Computed values

crystal; symmetry; case; theory; remark; result; experiment
Pb₂ThS₄; I-42d, No. 122; -; DFT (r2SCAN); -; net magnetization 0.00 μ_B/atom; -
Ca₆MgPd₂; Immm, No. 71; -; DFT (r2SCAN); -; E_f -0.38 eV atom⁻¹; -
GaAl(BO₃)₂; P2/c, No. 13; -; hybrid DFT (HSE06); -; computed energy band gap 5.82 eV; -
K₂Si₄O₉; C2/m, No. 12; -; DFT (r2SCAN); -; bulk modulus B 31 GPa; -
La₄LuPb₃Ge; C2/m, No. 12; -; DFT (r2SCAN); the magnetic order is undecided; "largest atomic magnetic moment 0.05 μ_B; spontaneous magnetization 0.02 T; absolute spin polarisation at the Fermi level 0.00 %"; -
Tm₃Mg₁₁; Immm, No. 71; -; DFT (r2SCAN); -; "width of the spectral range with hyperbolic behavior 0.00 eV; metric chroma (C*) 1; lightness in CIE L*a*b* colour space 84; color coordinate a* 0.00; yellowness (b*) 1; lowest principal plasma energy 3.88 eV"; -
Na₂CdF₄; Fd-3m, No. 227; -; DFT (r2SCAN); -; cell volume per atom 14.5 Å³ per atom; -
CaNiO2; R-3m; -; DFT (r2SCAN); -; "mean linear thermal expansion coefficient at 300 K within the full quasi-harmonic approximation (r2SCAN) 12.1 ppm/°C; absolute ratio of negative- to positive-Grüneisen mode contributions to thermal expansion at 300 K, calculated with r²SCAN 0.00 %"; -
LiCuAl7O14H5; R3m; -; DFT (r2SCAN); -; computed minimum direct band gap 3.06 eV; -
Ta₂O₃(SeO₃)₂; C2/m, No. 12; -; DFT (r2SCAN); -; electronic dielectric constant 3.89; -
As₂S₃; Pna2₁, No. 33; -; DD-r2SCANH with spin-orbit coupling; -; computed energy band gap 3.01 eV; As2S3 (amorphous): optical gap = 2.32 eV (300 K, liquid quenched)
ZrSnTe₃; Fddd, No. 70; temperature: 600, bands: hse06, carriers: holes, doping: 19; AMSET without the carriers' screening of phonons (r2SCAN's bands fitted to HSE06's, with spin-orbit coupling); -; "AMSET hole drift mobility at T = 600 K 21 cm² V⁻¹ s⁻¹; AMSET hole mobility along the second-best axis at 600 K 18 cm² V⁻¹ s⁻¹; fraction of hole scattering due to polar phonons in the pure crystal at 600 K 96 %; Fröhlich scattering rate for holes in the pristine material at 600 K 137.1 per ps; AMSET carrier mobility at a p-type doping level of 10¹⁹ cm⁻³ and T = 600 K 20 cm² V⁻¹ s⁻¹; AMSET electrical conductivity at 600 K for a hole concentration of 10¹⁹ cm⁻³ 31 S/cm"; -
TiCl₂; P-3m1, No. 164; -; G0W0 from r2SCAN; -; "excited-electron lifetime at 2 eV from one-shot GW 2.8 fs; inelastic mean free path (IMFP) of 2 eV electrons from G₀W₀ 0.5 nm; inelastic mean free path (IMFP) of 5 eV electrons from G₀W₀ 0.5 nm"; -
Na₄SnO₄(01-1) surface; P-1, No. 2; -; DFT (r2SCAN); -; E_surf 0.60 J m-2; -
RhIn₃; P6₃/mmc, No. 194; -; DFT (PBEsol); -; cell volume per atom 20.2 Å³ per atom; -
Sr6CBi2; Fm-3m; (111) surface; DFT (r2SCAN); -; E_surf 0.51 J m-2; -
PdSi₁₂As₆(0001) surface; R-3, No. 148; -; DFT (r2SCAN); -; E_surf 0.24 J m-2; -
Mg₃Zr₄N₇; C2/m, No. 12; -; r2SCAN+rVV10; -; "rigidity modulus 155 GPa; tensile modulus 375 GPa"; -
B₂O₃; I2₁3, No. 199; -; DFT (r2SCAN); -; E_f -2.51 eV atom⁻¹; B2O3 (phase not stated): formation enthalpy = -1273.5 kJ/mol (298.15 K)
HfZrOs₂; P4/mmm, No. 123; -; DFT (r2SCAN); -; net magnetization 0.00 μ_B/atom; -
BaPdS; P2₁3, No. 198; -; DFT (PBEsol); -; cell volume per atom 23.3 Å³ per atom; -
Ca₂SnGeTe₄; Pm, No. 6; no spin; r2SCAN+rVV10; -; cell volume per atom 31.3 Å³ per atom; -
Tl₂Ni₂O₇(11-1) surface; C2, No. 5; no spin; r2SCAN+U; may be polar; E_surf 0.90 J m-2; -
SiO₂(111) surface; C2, No. 5; -; DFT (r2SCAN); may be polar; E_surf 2.05 J m-2; SiO2 (amorphous): mean surface energy = 0.27 J/m² (surface enthalpy)